Relaxed structures from a DFT study of an O dangling bond (backed by one Ge) near the interface of GeO2 on Ge(111)

They can include metastable forms and reference structures, such as a clean host or a free molecule. Learned potentials proposed many of the starting structures, and made any amorphous part.

A periodic cell (Ge238H7O128, charge -1), relaxed in HSE06:
373
Lattice="10.0349 10.4286 0 -14.0489 10.4286 0 0.332 0.7601 27.855" pbc="T T T"
Ge -9.89 10.604 0.814
Ge 2.192 10.615 0.808
Ge -7.867 14.097 0.829
Ge 4.177 14.084 0.836
Ge -7.932 7.207 0.88
Ge 4.11 7.21 0.873
Ge 0.079 14.049 0.947
Ge 2.095 3.611 0.95
Ge -0.012 7.125 0.989
Ge -2.131 10.711 0.994
Ge -2.009 17.575 1.017
Ge -0.111 0.295 1.051
Ge -1.945 3.678 1.082
Ge -3.973 14.172 1.1
Ge -3.851 7.223 1.213
Ge -5.91 10.657 1.179
Ge 6.139 10.705 1.228
Ge -5.856 17.649 1.169
Ge -12.022 9.54 1.548
Ge 0.028 9.535 1.488
Ge -5.938 6.009 1.624
Ge 2.105 6.01 1.607
Ge -9.893 12.933 1.634
Ge 2.142 12.938 1.638
Ge -7.94 16.446 1.614
Ge 0.097 16.442 1.622
Ge -7.955 9.466 1.787
Ge 4.108 9.464 1.791
Ge -1.95 13.002 1.814
Ge 0.082 2.571 1.871
Ge -5.949 12.994 1.873
Ge 6.092 13.017 1.937
Ge -1.92 5.963 1.966
Ge -3.953 9.496 2.036
Ge 8.086 9.485 2.023
Ge -3.931 16.436 1.996
Ge -5.935 6.01 4.125
Ge 2.09 6.017 4.101
Ge -11.968 9.525 4.09
Ge 0.076 9.523 4.054
Ge -9.921 12.957 4.127
Ge 2.119 12.958 4.129
Ge -7.939 16.442 4.114
Ge 0.084 16.444 4.111
Ge -7.942 9.499 4.234
Ge 4.103 9.5 4.236
Ge 0.098 2.571 4.296
Ge -5.948 13.006 4.303
Ge -1.918 12.985 4.253
Ge -1.911 6.002 4.38
Ge -3.93 9.5 4.428
Ge 8.107 9.5 4.417
Ge 6.093 13.038 4.352
Ge -3.918 16.441 4.4
Ge 4.1 4.861 4.941
Ge 2.09 15.288 4.95
Ge -9.975 8.338 4.976
Ge 2.066 8.34 4.963
Ge -11.929 11.817 5.011
Ge 0.106 11.812 4.989
Ge -3.971 4.917 5.134
Ge 0.138 4.88 5.09
Ge -5.964 8.298 5.067
Ge 6.08 8.298 5.069
Ge -1.874 8.355 5.085
Ge -7.949 11.819 5.051
Ge 4.094 11.822 5.055
Ge -3.928 11.854 5.098
Ge 8.114 11.856 5.104
Ge -5.979 15.322 5.103
Ge -1.872 15.293 5.074
Ge -3.888 18.793 5.105
Ge 4.089 4.859 7.411
Ge 2.081 15.287 7.417
Ge 0.125 4.867 7.526
Ge -9.963 8.333 7.459
Ge -5.96 8.312 7.518
Ge -1.903 8.348 7.548
Ge 2.074 8.336 7.451
Ge 6.08 8.312 7.517
Ge -11.937 11.818 7.486
Ge -7.942 11.828 7.497
Ge 0.1 11.815 7.471
Ge 4.097 11.83 7.5
Ge 8.113 11.849 7.532
Ge -3.929 11.85 7.527
Ge -5.978 15.317 7.548
Ge -1.883 15.285 7.514
Ge -3.969 4.904 7.572
Ge -3.912 18.78 7.56
Ge 0.087 0.259 8.324
Ge 2.132 3.707 8.336
Ge -1.924 3.756 8.3
Ge -7.97 7.149 8.305
Ge 0.101 7.173 8.337
Ge 4.067 7.151 8.298
Ge -5.93 10.649 8.285
Ge 6.109 10.65 8.285
Ge -9.933 10.657 8.289
Ge -1.922 10.683 8.315
Ge 2.104 10.658 8.284
Ge -7.993 14.146 8.325
Ge 0.123 14.13 8.331
Ge -3.933 14.181 8.296
Ge 4.049 14.15 8.329
Ge -1.905 17.594 8.329
Ge -3.942 7.214 8.392
Ge -5.951 17.631 8.373
Ge -1.938 3.769 10.736
Ge -9.91 10.66 10.736
Ge -5.917 10.652 10.731
Ge 2.129 10.662 10.733
Ge 6.12 10.654 10.728
Ge -3.944 14.193 10.732
Ge 2.14 3.722 10.811
Ge -7.961 7.135 10.772
Ge 4.075 7.137 10.764
Ge 0.095 7.158 10.778
Ge -1.929 10.695 10.765
Ge 10.114 10.7 10.771
Ge -8.014 14.14 10.783
Ge 0.132 14.145 10.806
Ge 4.026 14.146 10.786
Ge -5.973 17.624 10.847
Ge -1.907 17.579 10.773
Ge -3.965 7.205 10.869
Ge -11.935 9.503 11.435
Ge 0.106 9.508 11.441
Ge -5.963 12.997 11.444
Ge 6.075 13.002 11.437
Ge 0.079 2.626 11.525
Ge -7.909 9.461 11.515
Ge 4.13 9.462 11.515
Ge -1.928 13.046 11.52
Ge -1.93 6.063 11.642
Ge 8.116 9.533 11.639
Ge -3.937 16.489 11.628
Ge -5.985 6.007 11.708
Ge 2.086 6.034 11.703
Ge -3.923 9.542 11.661
Ge -9.955 12.923 11.719
Ge 2.087 12.925 11.716
Ge -7.993 16.434 11.686
Ge 0.085 16.455 11.703
Ge -11.94 9.479 13.829
Ge 0.104 9.482 13.835
Ge -5.968 13.027 13.848
Ge 6.073 13.029 13.837
Ge -7.865 9.437 13.948
Ge 4.176 9.439 13.949
Ge -1.931 13.079 13.949
Ge 0.074 2.665 13.955
Ge -1.97 6.048 14.108
Ge 8.121 9.543 14.12
Ge -3.916 9.557 14.148
Ge -3.98 16.472 14.089
Ge -6.016 5.94 14.216
Ge 2.029 6.078 14.205
Ge -9.972 12.85 14.244
Ge 2.072 12.855 14.238
Ge -8.026 16.369 14.185
Ge 0.026 16.496 14.207
Ge -12.132 11.719 14.733
Ge -0.08 11.72 14.742
Ge -3.963 11.97 14.688
Ge 8.077 11.954 14.652
Ge -3.945 4.818 14.819
Ge -1.843 8.407 14.787
Ge -9.932 8.487 14.784
Ge 2.111 8.497 14.798
Ge -7.808 11.716 14.756
Ge 4.234 11.721 14.75
Ge -5.958 15.254 14.803
Ge -3.857 18.828 14.768
Ge -5.884 8.298 14.906
Ge 6.156 8.289 14.891
Ge 3.95 4.746 15.001
Ge 0.005 4.917 14.981
Ge 1.944 15.166 15.034
Ge -2.005 15.333 14.951
H -3.798 4.646 16.326
O -7.161 11.2 16.343
O 4.859 11.211 16.346
O 7.913 12.537 16.327
H -5.811 15.092 16.31
O -12.826 11.488 16.37
O -0.722 11.494 16.401
O -4.07 12.59 16.36
O -1.43 8.608 16.525
O -9.924 9.049 16.497
O 2.118 9.071 16.509
O -3.478 19.026 16.513
O 3.723 4.375 16.724
O 6.414 8.249 16.668
O -5.63 8.294 16.685
O 1.725 14.739 16.751
O -8.063 7.164 17.322
O 3.962 7.169 17.297
Ge -3.315 20.551 17.335
Ge 0.219 5.309 17.43
O 1.237 6.726 17.444
Ge -1.287 10.133 17.351
Ge -1.789 15.703 17.391
O -0.732 17.091 17.381
O -7.817 15.987 17.645
O -5.774 5.623 17.702
Ge -6.412 7.242 17.837
Ge 5.618 7.188 17.805
Ge -9.605 7.87 17.752
Ge 2.445 7.899 17.77
O -2.902 10.488 17.922
Ge 8.177 11.951 17.931
O 9.147 10.499 17.967
Ge -7.05 11.666 18.003
Ge 4.996 11.719 17.991
Ge -3.857 11.946 17.951
O 4.31 13.319 18.027
O -7.783 13.245 18.071
Ge 2.954 3.871 18.181
O 1.231 4.088 18.199
Ge 0.92 14.284 18.209
O -0.806 14.469 18.177
O -3.147 16.249 18.341
O -1.158 5.853 18.361
O -10.805 12.593 18.363
O 1.218 12.595 18.511
O -12.138 9.993 18.58
O -0.128 10.008 18.647
O -5.429 11.647 18.627
O 6.61 11.668 18.623
O -0.973 2.79 18.733
Ge -7.252 14.753 18.741
O -5.518 14.791 18.753
Ge 4.803 14.796 18.784
O -3.504 4.425 18.887
O -7.883 10.445 18.891
O 4.092 10.565 18.894
O -3.001 13.159 18.86
O -3.483 7.218 19.348
O -5.497 17.564 19.27
Ge -2.513 5.76 19.427
O -9.605 8.373 19.408
O 2.498 8.404 19.428
Ge -11.522 11.401 19.423
Ge -4.535 16.106 19.357
O 3.607 4.809 19.507
O 5.8 7.682 19.454
O -6.233 7.769 19.48
Ge 0.472 11.393 19.538
O 1.544 15.259 19.523
Ge -8.929 9.824 20.119
Ge 3.132 9.872 20.143
O 1.226 1.613 20.345
Ge -0.217 2.562 20.3
Ge -4.716 7.951 20.346
O 7.564 9.574 20.331
Ge -6.714 18.294 20.292
O -4.422 9.655 20.402
Ge -2.263 12.992 20.438
O -7.821 14.822 20.387
O 4.172 14.805 20.41
O -10.235 10.91 20.473
O -0.853 11.983 20.478
O 1.764 10.861 20.573
Ge -9.474 15.011 20.932
Ge 2.518 15.007 20.938
O 0.251 4.06 21.021
O -4.191 15.817 21.023
O -2.112 5.559 21.095
O 8.555 12.147 21.134
O -1.748 14.5 21.115
O -3.562 12.301 21.371
O -8.06 9.536 21.581
O 4.085 9.64 21.571
Ge 8.279 10.499 21.625
O 0.404 6.738 21.703
Ge -4.168 10.72 21.75
O -1.825 17.252 21.693
O -6.813 17.489 21.838
Ge -0.596 5.295 21.922
O 4.567 6.001 21.924
O -4.867 7.169 21.904
O -10.006 13.664 21.888
O 1.972 13.655 21.89
Ge -2.701 15.741 21.927
O 2.52 16.43 21.922
O -4.452 20.078 22.371
O 0.208 9.518 22.598
O -11.727 9.637 22.617
O -2.872 9.931 22.613
O -5.653 10.878 22.63
Ge -6.214 6.649 22.887
Ge 5.901 6.624 22.868
Ge 0.8 7.904 22.918
Ge -1.351 18.393 22.913
O 7.38 10.533 23.116
O 2.503 7.974 23.218
Ge -8.323 8.926 23.197
Ge 3.901 9.014 23.195
O 0.367 18.255 23.16
O -12.046 12.344 23.263
H -0.849 4.919 23.358
O 0.069 12.247 23.4
H -2.984 15.399 23.367
H -5.482 11.13 23.546
Ge -10.694 13.4 23.465
Ge 1.377 13.391 23.502
O -6.922 8.011 23.702
O 5.25 8.026 23.66
Ge -12.292 10.721 23.883
Ge 0.028 10.599 23.959
O -5.717 5.415 24.056
Ge 8.774 9.837 24.07
O -7.679 15.841 24.065
O 2.804 4.472 24.185
O 0.763 14.868 24.195
Ge -2.892 9.753 24.325
O -0.088 7.449 24.352
O -8.398 10.175 24.404
O 3.947 10.298 24.373
O -2.199 17.965 24.38
O -5.31 18.522 24.416
O -3.249 8.081 24.573
O -9.508 12.754 24.582
O 2.622 12.799 24.584
O -3.775 21.075 24.662
O -1.364 10.281 24.926
O -4.081 10.841 24.995
O 1.278 10.319 25.141
O -11.137 10.477 25.209
Ge -9.541 11.146 25.292
Ge 2.775 11.194 25.286
O -1.912 2.976 25.605
O 7.935 10.342 25.598
O -4.041 13.533 25.728
Ge 2.951 5.061 25.812
Ge -5.899 5.457 25.804
Ge 0.436 6.747 25.84
Ge 0.89 15.517 25.803
Ge -7.852 15.929 25.812
O -4.904 16.188 25.806
Ge -1.608 17.26 25.837
O -0.128 5.104 25.912
O -2.831 5.656 25.865
O 2.164 6.613 25.935
O 0.121 17.073 25.879
Ge -5.562 17.816 25.949
O -2.189 15.621 25.953
Ge -3.518 7.237 26.053
O 4.54 5.512 26.312
O -5.225 6.985 26.317
O 2.484 15.967 26.297
O -7.249 17.484 26.321
Ge 8.156 11.823 26.402
Ge -3.925 11.914 26.363
Ge -1.671 4.471 26.487
Ge -3.766 15.075 26.527
O -7.204 14.711 26.909
O 4.778 14.674 26.904
O 2.364 3.983 27.049
O -9.062 11.246 26.955
O 3.129 11.329 26.971
O 0.316 14.438 27.042
O -0.114 7.773 27.114
O -2.058 18.302 27.134
H -7.622 8.113 27.218
H 4.422 8.116 27.211
O -2.393 11.719 27.179
O -0.353 1.475 27.287
O -5.346 11.486 27.271
O -4.978 18.655 27.347
O -3.06 8.28 27.355
O 6.702 11.871 27.386
